Calculated properties

Formula	Symmetry	Case	Theory	Ionization potential [eV]
Ba₅B₄O₁₀F₂	C2/c, monoclinic	(001) face, terminated by 2 O over B and O, from the bulk band edges	DFT-HSE06	6.5